Simulation summary

Task: estimate the DD-RSH-CAM result for Hᵢ in BeCd₄Se₅ (space group I4̄).
Answer: transition level ε(+1/-1) measured from the VBM 2.02 eV and transition level ε(+1/-1) measured down from the CBM 0.42 eV

Q: What does r²SCAN with HSE06 band edges give for Cr_Ga in CaGa₂O₄ (monocalcium gallate) (space group P2₁/c) (site 4e at 0.24 0.06 0.37, in the growth that favours it most)?
A: The ΔEf(q = +3) with the Fermi energy at the VBM is -4.38 eV, the ΔEf(q = +2) with the Fermi energy at the VBM is -3.40 eV, the ΔEf(q = +1) with the Fermi energy at the VBM is -1.88 eV, the ΔEf(q = 0) with the Fermi energy at the VBM is 1.63 eV and the ΔEf(q = -1) with the Fermi energy at the VBM is 6.30 eV.

Task: estimate the r²SCAN result for a La₃B₂N₄(0 1 1) slab (space group Immm) (terminated by half a plane of La over N).
Answer: surface energy σ 1.34 J m⁻²

Q: What does r²SCAN with HSE06 band edges give for Cd vacancy in Cd2SnGeP4 (space group I-4) (site 2c at 0 0.5 0.25, in the growth that favours it most) (remark: further charges may be stable)?
A: The energy of defect formation with the Fermi level at the gap centre is 1.97 eV.

Task: estimate the r²SCAN+rVV10 with HSE06 band edges result for Se vacancy in Ag3NbSe2S2 (space group Cmm2).
Answer: unpaired electron count at charge 0 0.00 and unpaired electron count at charge -1 1

Q: What does r²SCAN with HSE06 band edges give for V_O in Ca₃SbBO₃ (space group P6₃/mmc)?
A: The unpaired electron count at charge +2 is 0.00, the unpaired electron count at charge +1 is 1 and the unpaired electron count at charge 0 is 0.00.

Q: What does r²SCAN give for the (100) surface of SrMg2Pd (space group Cmcm) (ending in SrMg2Pd over SrMg2Pd)?
A: The Sr surface-atom displacement along the outward normal, referenced to the slab center is -0.05 Å, the Pd surface-atom displacement along the outward normal, referenced to the slab center is -0.23 Å and the Mg surface-atom displacement along the outward normal, referenced to the slab center is -0.06 Å.

Q: What does r²SCAN+rVV10 with HSE06 band edges give for F_Te in Cd₂HgTe₃ (space group Cmc2₁) (site 4a at 0 0.17 0.37)?
A: The transition level ε(+1/-1) measured from the VBM is 0.77 eV and the transition level ε(+1/-1) measured down from the CBM is 0.29 eV.

Task: estimate the HSE06 result for the (Ge_Al + C_Al) complex in α-aluminum(III) oxide (space group R3̄c) (remark: C_Al–Ge_Al(-4) can rearrange into a lower defect; C_Al–Ge_Al(-4) has rearranged away from the named sites; the host may rearrange around C_Al–Ge_Al(-4); C_Al–Ge_Al(-4) may not be converged; the host may rearrange around C_Al(-3)).
Answer: pair binding energy for C_Al′′′ + Ge_Al′ -> (C_Al-Ge_Al)′′′′ (positive if bound) 1.23 eV

Task: estimate the r²SCAN result for neutral v_V in β-magnesium pyrovanadate (site 2i at 0.46 0.15 0.36, V-rich).
Answer: defect formation energy (no ionic relaxation) 17.29 eV and total magnetic moment change ΔM 1 μB

Q: What does DD-RSH-CAM give for V_O in zircon-type scandium orthoarsenate (remark: further charges may be stable)?
A: The transition level ε(+2/0) measured from the VBM is 3.55 eV and the transition level ε(+2/0) measured down from the CBM is 4.13 eV.

Q: What does r²SCAN+rVV10 give for an inverse perovskite Ba₃SiO(1 0 0) slab (terminated by 2 Ba over Si) (remark: The ionisation energy lies outside the usual range, so it may be wrong)?
A: The energy of the lowest unoccupied surface state below the CBM is 0.21 eV and the azimuthally averaged tensile surface stress is 0.7 N/m.

Q: What does HSE06 give for N_S in Cu₆BaGe₂S₈ (space group Pbcm) (site 4d at 0.42 0.77 0.25) (remark: further charges may be stable)?
A: The transition level ε(0/-1) measured from the VBM is 0.30 eV and the transition level ε(0/-1) measured down from the CBM is 1.79 eV.

Q: What does r²SCAN with HSE06 band edges give for Y on Sr's site in alpha-SrCN2 (space group Pnma) (in the growth that favours it most) (remark: further charges may be stable)?
A: The ΔEf(q = +1) with the Fermi energy at the VBM is -2.19 eV and the ΔEf(q = -1) with the Fermi energy at the VBM is 6.22 eV.

Q: What does HSE06 give for the (N_O + Ca_Y) complex in C-type yttrium sesquioxide (remark: the host may rearrange around Ca_Y–N_O(+5); Ca_Y–N_O(+5) may not be converged)?
A: The transition level ε(+5/+3) measured from the VBM is 0.27 eV and the transition level ε(+5/+3) measured down from the CBM is 5.39 eV.

Q: What does r²SCAN give for a type-I clathrate Ba₄Si₂₃(1 1 0) slab (terminated by BaSi₂ (out of BaSi₄) over 2 Si)?
A: The work function Φ is 2.94 eV.